We ran r2SCAN meta-GGA on the complex formed by Sr at the Hf position and N at the O position in baddeleyite-type hafnium oxide (remark: the host may rearrange around N_O–Sr_Hf(+4); N_O–Sr_Hf(+4) may not be converged) and found that its (+3/+4) level relative to the valence band maximum is -0.42 eV.